Simulation summary

- BiScO4 in P21212, (001) surface: r2SCAN surface energy 1.11 J/m²
- FeRh₆B₃ in Cm, monoclinic, (110) surface plane: r2SCAN surface energy 2.10 J/m²
- Hg₂ZnS₃ in Cmc2₁, orthorhombic, (010) surface plane: r2SCAN surface energy 0.29 J/m²
- Sr2Rh12Sn7 in P-6, (21-31) surface: r2SCAN surface energy 1.36 J/m²